crystal	space group	system	theory	remark	result
B2 ScCu	-	(110) single crystal, transport along [001], fully diffuse surface scattering (p = 0)	r²SCAN + a Boltzmann size-effect model	not checked against measurements; its bulk resistivity comes from a calculation that missed its lab check	electrical resistivity as a 5 nm thin film at 295 K 28.4 μΩ cm; electrical resistivity as a 10 nm thin film at 295 K 25.4 μΩ cm; electrical resistivity as a 20 nm thin film at 295 K 23.9 μΩ cm
anatase polymorph of TiO2 doped substitutionally with 1 Sc (for Ti) and interstitially with 1 H per 8 formula units	-	clamped single-domain crystal at 0 K, lowest-energy atomic arrangement found, optimized at zero stress, space group Cm, referred to ideal anatase axes a ≤ b	r²SCAN+rVV10 with its own Born charges and ε∞	this method missed its lab check	static dielectric constant along a 51.4; static κ along the b axis 49.5; static permittivity parallel to the c axis 22.9
Si3Ge in the P-4m2 structure with 0.694% substitution of Si by Al (2.5×10²⁰ cm⁻³)	-	ordered alloy, periodic array of neutral dopants, site beside 2 Si and 2 Ge, at the undoped r2SCAN lattice, site symmetry mm2, no spin-orbit coupling	LAK on r²SCAN geometries	the same calculation in HSE06 missed its lab check; another form is close in energy, and other methods may prefer it	rigid-band optical mass of the undoped host at the same hole density 0.331 m₀; unscreened plasma energy of the undoped host in the rigid-band approximation at the same hole concentration 1.02 eV
the reaction CHCHCC* → C2H2* + C2* on Si-terminated CoSi2(111)	-	-	optB88-vdW//rev-vdW-DF2	not checked against measurements	reaction energy for separately adsorbed reactants and products 0.11 eV
AlMe3 adsorbed on β-Si3N4(0001) with 6.0 OH and 6.0 NH per nm²	-	adsorbed as the whole molecule, 0.67 per square nanometre	CCSD(T)-corrected RPA+rSE//r²SCAN+rVV10	not checked against measurements; counts from the monomer, though the vapour can be largely dimers; the surface is metastable, as it has a lower form	adsorption energy (negative if bound) -1.03 eV
Hf(OEt)4 adsorbed on dried amorphous SiO2, with strained, exposed Si and 1.4 free OH per nm²	-	adsorbed as the whole molecule, 0.34 per square nanometre	rev-vdW-DF2//r²SCAN+rVV10	the same calculation in r2SCAN+rVV10 missed its lab check; one small patch, and a learned potential made the glass; counts from the monomer, though the vapour can be largely dimers; the surface is metastable, as it has a lower form; at best metastable, as a reacted form is lower in r2SCAN+rVV10	adsorption energy (negative if bound) -3.00 eV
a-In–Ga–Zn–O with cation ratio In:Ga:Zn = 1:1:4	-	O atom (neighbours Ga at 1.82 Å (which has 4 O), Zn at 1.98 Å (4 O), Zn at 2.04 Å (4 O), Zn at 2.13 Å (5 O)), undefected host, quenched structure no. 3, broadening width 1 eV, energies corrected to reproduce the experimental peak in ZnO	r²SCAN with a full core hole	not checked against measurements; a learned potential made the glass	O K-edge absorption cross section at the 1st of 3 peaks 1.09 Mb; maximum cross-section σ_max of O K-edge absorption peak 2 of 3 0.87 Mb; O K-edge absorption cross section at the 3rd of 3 peaks 0.47 Mb
Ta5N6	P63/mcm	Al on Ta's site, the lowest of the inequivalent sites	r²SCAN	not checked against measurements; the ideal crystal is unstable in this method	Al impurity formation energy, referenced to bulk Al and bulk Ta -0.81 eV
Y-doped m-HfO2 (P21/c), 18.8 cat% Y, with 4.69% compensating O vacancies	-	no applied stress, one SQS realization with cell contents Hf26Y6O61	r²SCAN+rVV10	-	⟨Z*⟩ of Y 3.88 e; ⟨Z*⟩ of Hf 5.03 e; ⟨Z*⟩ of O -2.52 e
hydroxylated α-Al2O3(0001), with 15.3 bridging OH per nm²	-	band of the antisymmetric Mo-F stretch of F bonded to Mo (4 modes per cell) at the reacting site before the step O-MoF5* + H2O → O-MoF4(OH)* + HF (earlier: MoF6 binds at O-H and loses F as HF), 1.4 nm² cell	r²SCAN+rVV10	such values missed their lab check in r2SCAN+rVV10; less sure, as it couples to atoms that were held	mean harmonic wavenumber weighted by IR intensity 616 cm⁻¹; harmonic wavenumber with deuterium substituted for hydrogen 611 cm⁻¹
reaction ring-C6* → chain-C6* on Ni-terminated δ-Ni2Si(100) (axes b < a < c)	-	chain-C6: a chain of bare carbon atoms, ring-C6: a ring of bare carbon atoms	harmonic transition-state theory on rev-vdW-DF2	this method missed its lab check on barriers	log10 of the forward rate coefficient in s⁻¹ at 200 °C 10.0; log10 of the forward rate coefficient in s⁻¹ at 300 °C 10.5; log10 of the forward rate coefficient in s⁻¹ at 400 °C 11.0; log10 of the reverse rate constant in s⁻¹ at 300 °C -4.3
aqueous conversion of [Fe(NH3)3(OH)(H2O)]⁺ (trigonal bipyramidal, quintet) to [Fe(NH3)3(OH)]⁺ (tetrahedral, quintet)	-	balancing H2O in the liquid state	r²SCAN-D4/SMD//B3LYP-D4 with no outer waters	not checked against measurements	standard Gibbs energy difference (products − reactants) at 25 °C 1.6 kJ/mol
amorphous In-Ga-Zn oxide (In:Ga:Zn = 4:1:1)	-	O atom (bonded to 3 In and 1 Zn; 2.92 Å from the defect) at interstitial H (charge -1; as a hydroxyl; nearest metals Zn at 2.3 Å, In at 2.5 Å, In at 2.6 Å, In at 2.6 Å and In at 2.8 Å)	r²SCAN	not checked against measurements; a learned potential made the glass; it may ionize in a larger cell; metals trap two of the electrons, and in HSE06 such forms are almost never as stable as charge +1; without the cell's charged background, about 0.2 eV higher per unit of positive charge; with the core hole its sign may differ	O 1s binding energy shift without final-state effects, relative to the O average in the defect-free film 0.05 eV; O 1s binding energy shift in the initial-state approximation, relative to the same atom without the defect 0.00 eV
CF2O adsorbed on the Rh (111) facet	-	-	optB88-vdW//rev-vdW-DF2	the same calculation in rev-vdW-DF2 missed its lab check	adsorption energy E_ads (negative = bound) -0.61 eV; formation energy relative to H2O(g), CH4(g), HF(g) and H2(g) 2.07 eV
amorphous HfO2 film surface with an areal OH density of 6.7/nm²	-	reaction [C4H10N]* + HfCl4 → Cl* + [C4H10N]HfCl3 at a full inhibitor layer of butylamine (bound by BuNH2 + OH* → C4H10N* + H2O; 4.2 per nm²), 1.19 nm² surface unit cell	optB88-vdW//r²SCAN+rVV10	not checked against measurements; one patch of a glass that a learned potential made	apparent barrier (transition state vs. separated reactants) -0.08 eV; reaction barrier from the adsorbed state 0.68 eV; reaction energy from the separated reactants to the adsorbed products -0.41 eV; ΔE_rxn (separated reactants → separated products) 0.38 eV
TaC	Fm-3m	randomly placed B atoms on C sites, 2.9 per 100 lattice sites, or 6% of the C sites, atoms at rest, averaged over directions	r²SCAN + Kubo-Greenwood on PBEsol geometries	not checked against measurements; the extrapolation to zero broadening is over 20% unsure	residual electrical resistivity 1.8 μΩ cm; specific residual resistivity of the defects ρ_0/c 0.62 μΩ cm per % of sites
LiMgPdSn	F-43m	r2SCAN structure	LAK	-	ρ₀ × λ, isotropic constant electron mean free path 12.1 ×10⁻¹⁶ Ω m²
silyl-transfer reaction TaBr5 + Si2H6 → Ta(SiH3)Br4 + SiH3Br in the gas phase	-	-	ωB97M-V on a saddle from the learned potential OrbMol-v2	not checked against measurements; DFT didn't confirm this saddle	electronic energy of the singlet transition state relative to the separated reactants 122.4 kJ/mol
bare Mo(110) surface	-	reaction InCp → In* + C5H5* (InCp = (cyclopentadienyl)indium), at a gas pressure of 10 Pa, in a 1.12 nm² simulation cell	transition-state theory on rev-vdW-DF2//r²SCAN+rVV10	this method missed its lab check on sticking probabilities; a higher saddle may lie on the way; the adsorbed molecule has a nearly broken bond	log10 of the net rate per site in s⁻¹ at 150 °C, ignoring competing reactions 4.3; log10 of the net rate per site in s⁻¹ at 250 °C, ignoring competing reactions 4.2; log10 of the net rate per site in s⁻¹ at 350 °C, ignoring competing reactions 4.2; log10 of the net rate per site in s⁻¹ at 450 °C, ignoring competing reactions 4.2
F occupying the oxygen site in underdense a-InGaZnO4 (ρ = 5.24 g cm⁻³)	-	in place of an O atom that was bonded to Ga at 1.86 and 1.88 Å and Zn at 2.04 Å, Fermi level at the bottom of the conduction band, with 1/2 F2 and 1/2 O2 as references	HISS	a learned potential made the glass; not checked against measurements; one site in one model	ΔE_f (charge +1) -0.40 eV; ΔE_f (charge -1) 0.34 eV
a-In–Ga–Zn–O with cation ratio In:Ga:Zn = 10:1:1	-	In atom (bonded to 5 O; to 4 O without the defect; 2.52 Å from the defect) at interstitial H (charge +1; as a hydroxyl; nearest metals In at 2.5 Å, In at 2.7 Å, Zn at 2.7 Å, In at 2.9 Å and In at 3.1 Å)	r²SCAN	not checked against measurements; a learned potential made the glass; without the cell's charged background, about 0.2 eV higher per unit of positive charge; with the core hole its sign may differ	In 1s binding energy shift without final-state effects, relative to the In average in the defect-free film 0.21 eV; In 1s binding energy shift in the initial-state approximation, relative to the same atom without the defect 0.30 eV
adsorbed cyclic CH2CH2CH2CH2CH2CH on the TiN(100) surface exposing both N and Ti	-	-	rev-vdW-DF2	-	net adsorbate charge (Bader partitioning of the electron density) -0.53 e; work function change upon adsorption at one adsorbate per 1.07 nm² 0.29 eV; highest-frequency harmonic mode of the adsorbate 2959 cm⁻¹
structural model 3 of SiO2 on (001)-oriented Si	-	O atom (bonded to 2 Si at 1.62 to 1.64 Å with an angle of 132°; 3.9 Å from the defect's centre; 1.7 Å into the Si from the interface) at a regular Si-Si bond with added H (charge -1; 0.5 Å into the Si from the interface) in a stack	HSE06 ΔSCF	atoms' shifts narrowly missed their lab check; one small model of the interface; the passivant doesn't stay bonded at the defect; the named bond stays whole, and another breaks; includes this model's interface dipole	O 1s chemical shift from the average binding energy in the bulk-like region of the amorphous SiO2 in the absence of the defect -1.90 eV
Cu2O(100) surface bearing 5.6 bridging OH groups per nm², representing the native oxide of copper	-	reaction [C6H6N]* + Ru(EtCp)2 → EtCp* + [C6H6N]Ru(EtCp) (Ru(EtCp)2 = bis(ethylcyclopentadienyl)ruthenium) at a full inhibitor layer of aniline (bound by aniline + OH* → C6H6N* + H2O; 4.2 per nm²), at a gas pressure of 10 Pa, in a 1.43 nm² simulation cell	transition-state theory on rev-vdW-DF2//r²SCAN+rVV10	not checked against measurements; a surface atom is drawn up, over an unknown barrier; from a constrained structure, not a true saddle; with estimated vibrations	log10 of the forward rate constant from the adsorbed state (s⁻¹) at 250 °C -36.6